With HSE06, we obtain for Be on C's site in 4H-SiC in P63mc (on the 2a site with 4 Si neighbours at a mean 1.89 Å) a distance from the Be atom to its nearest neighbour, C (charge +4) of 1.82 Å, a displacement of the Be atom from the lattice site (charge +4) of 1.88 Å, a distance from the Be atom to its nearest neighbour, C (charge +3) of 1.82 Å, a displacement of the Be atom from the lattice site (charge +3) of 1.91 Å, a distance from the Be atom to its nearest neighbour, C (charge +2) of 1.82 Å and a displacement of the Be atom from the lattice site (charge +2) of 1.88 Å.